First-principles data

At the r2SCAN ΔSCF on r2SCAN+rVV10 geometries level, a W atom (in Cl2H2O2W; bonded to 2 O and 2 Cl, and to 2 O of the surface) of the adsorbed product of the step O-WCl3(OH)* + H2O → O-WCl2(OH)2* + HCl (earlier: WCl5 binds at O-H and loses Cl as HCl, then H2O replaces the grafted group's Cl with OH, releasing HCl) on α-cristobalite SiO2(101) with 4.9 Q³ silanols/nm² (coverage 0.61 per nm²) (remark: not checked against measurements; the product may have lower forms; about the mean of a spin-split line; less sure for a transition metal in a compound) shows a W 4f7/2 core-level shift with respect to W bound to 6 F atoms in gaseous WF6 of -4.79 eV, a ΔBE_initial(W 4f7/2) vs. W bonded to 6 F in WF6(g) of -3.19 eV and a final-state relaxation contribution to the W 4f7/2 chemical shift from tungsten bonded to 6 fluorine atoms in the free WF6 molecule of -1.60 eV.